Within DFT (r2SCAN), an O atom (bonded to 1 In and 2 Zn; to 1 In and 3 Zn without the defect; 2.16 Å from the defect) at an O vacancy holding one H (charge +1; as H on metal; the missing O was bonded to 1 In and 3 Zn; nearest metals Zn at 1.9 Å, Zn at 1.9 Å, In at 2.4 Å, Zn at 2.8 Å and In at 3.0 Å) in In-Zn-O in the amorphous phase (In:Zn at. ratio 1:2) (remark: such values missed their lab check; a learned potential made the glass; includes a lasting rearrangement of the glass) is found to have a quadrupole coupling C_Q of ¹⁷O of 3.88 MHz and a field-gradient asymmetry η of 0.34.
substitutional C on an O site with added F near the amorphous SiO2/amorphous InGaZnO4 interface (distance from interface 1 into the amorphous InGaZnO4: 1.7 Å) was studied in hybrid DFT (HSE06) (remark: one site in one model), where its net spin moment (charge state +5) equals 0.00 μB.
Within RPBE//r2SCAN+rVV10, the reaction HCl(g) → Cl(surface) + 1/2 H2(g) on initially bare InP(110), after adsorbing 2.7 Cl per nm² (1.47 nm² cell) (remark: r2SCAN+rVV10 missed its lab check on metals; a rebuilt layer, which a real surface needn't reach) is found to have a mean reaction energy (from zero up to this coverage) of -0.71 eV.
F on O's site next to Zn on Al's site in alpha-Al2O3 (space group R-3c) (charge -2) was studied in DFT (r2SCAN) (remark: such values missed their lab check), where its initial-state O 1s binding-energy shift from the perfect crystal (one atom 2.9 Å from the defect's centre, the highest in value of 3 sorts there) equals -0.42 eV, its initial-state O 1s binding-energy shift from the perfect crystal (one atom 3.0 Å from the defect's centre, the lower in value of 2 sorts there) equals -1.08 eV, its initial-state O 1s binding-energy shift from the perfect crystal (one atom 3.0 Å from the defect's centre, the higher in value of 2 sorts there) equals -0.54 eV, its initial-state O 1s binding-energy shift from the perfect crystal (one atom 3.1 Å from the defect's centre) equals -0.84 eV and its initial-state O 1s binding-energy shift from the perfect crystal (one atom 3.6 Å from the defect's centre) equals -1.78 eV.
Within RPBE//rev-vdW-DF2, the reaction Rh(CH2CHCH2)(CO)2* → Rh(CO)2* + CH2CHCH2* on Al/Rh-terminated RhAl(110) precovered with 15.8 Rh per nm² (1.01 nm² cell) (remark: it may split as it lands; the saddle is mainly another motion than the bond's breaking) is found to have an activation barrier from the adsorbed reactant of 1.61 eV.
An In atom (neighbours O at 2.05, 2.13, 2.15, 2.28 and 2.29 Å; H at 1.92 Å; nearest metal In at 3.19 Å; 1.92 Å from the defect) at interstitial H (charge -1; as H on metal; nearest metals In at 1.9 Å, In at 2.1 Å, Ga at 2.3 Å, Ga at 2.6 Å and In at 2.8 Å) in a-InGaZnO (In:Ga:Zn = 10:1:1) was studied in HSE06 on r2SCAN geometries (remark: such values missed their lab check, which had only other elements; a learned potential made the glass; usually not the lowest form at this charge), where its quadrupole coupling C_Q of ¹¹⁵In equals -151 MHz and its field-gradient asymmetry η equals 0.71.
the Sn(CH2)(CH3)3 + HCl abstraction channel of the gas-phase Cl + Sn(CH3)4 reaction was studied in CCSD(T)//ωB97X-D3(BJ) (remark: the same calculation in ωB97M-V missed its lab check on activation energies; the saddle lies below the separated products; its basis overbinds saddles with such heavy atoms, so the barrier is probably too low), where its activation enthalpy at 298 K (from separated reactants, doublet path) equals -10.5 kJ/mol.
Within HSE06 ΔSCF, a Si atom (bonded to 4 Si at 2.34 to 2.58 Å; 2.1 Å from the defect's centre; 6.3 Å into the Si from the interface) at a Si vacancy (charge -1; spin moment 1 μB; 7.7 Å into the Si from the interface) in a stack of SiO2/Si(001) under 1.5% biaxial compressive strain (remark: atoms' shifts narrowly missed their lab check; one small model of the interface; the mean of any spin-split line; the frozen core made Si's shifts 12% too large in test molecules; not converged with the cell's size) is found to have a core-level Si 2p binding-energy shift (relative to the same atom without the defect) of -0.69 eV.
Within DD-r2SCAN, Fe incorporated on the Hf sublattice in HfZrO4 (space group No. 7) (overall spin moment 5 μB when the defect charge is -1, 4 μB when it is -2) (remark: such values missed their lab check) is found to have a relaxation energy (charge -1, from the geometry of charge -2) of 1.01 eV, a Huang Rhys factor (charge -1, from the geometry of charge -2) of 18, an effective phonon energy (charge -1, along the -1/-2 configuration coordinate) of 49 meV, a relaxation energy (charge -2, from the geometry of charge -1) of 1.01 eV, a Huang Rhys factor (charge -2, from the geometry of charge -1) of 19 and an effective phonon energy (charge -2, along the -1/-2 configuration coordinate) of 45 meV.
an antiparallel bilayer of GaSe-type GaTe midway between AbbA BaaB and AbbA CbbC stacking (stacking notation starts at the bottom, capitals mark anions) was studied in DFT-LDA (remark: not checked against measurements), where its energy relative to AbbA BaaB stacking equals 20.53 meV per unit cell and its interlayer spacing between the facing atomic planes equals 3.462 Å.
An O atom (bonded to 1 In and 2 Ga; 3.09 Å from the defect) at an O vacancy with two H 3.5 and 4.1 Å away (charge 0; as two H on metals; the missing O was bonded to 1 In and 2 Ga; the metals nearest to the vacant site are Ga at 2.0 Å, In at 2.0 Å, Ga at 2.3 Å, In at 3.0 Å and In at 3.5 Å) in In-Ga-O in the amorphous phase (In:Ga at. ratio 1:2) was studied in HSE06 on r2SCAN geometries (remark: such values missed their lab check; a learned potential made the glass), where its quadrupole coupling C_Q of ¹⁷O equals 5.38 MHz.
One NH3 molecule in amorphous GeSe2 (at one cell's bottleneck, in a ring of 10 Ge and 10 Se atoms, centred 2.37 Å from the nearest atom of the undisturbed glass, closest contact N to Se 2.65 Å) was studied in transition-state theory on r2SCAN+rVV10 (remark: not checked against measurements; a learned potential made the glass; the top is approximate, as no saddle converged; uncertain by an order of magnitude or more; a real film may be far more permeable), where its log10 of the permeability in mol/(m s Pa) (that cell's, dilute gas, 200 °C) equals -15.9 and its log10 of the permeability in mol/(m s Pa) (that cell's, dilute gas, 400 °C) equals -15.5.